r2SCAN+SOC predicts that La substituting for Mo in tetragonal molybdenum digermanide (substituted fraction x = 1/9) has a density of states within about 0.4 eV of the Fermi level of 0.299 states/eV per atom. r²SCAN predicts that IrTa₃Zr₂ in P6₃/mmc has a density of states within about 0.4 eV of the Fermi level of 0.660 states/eV per atom.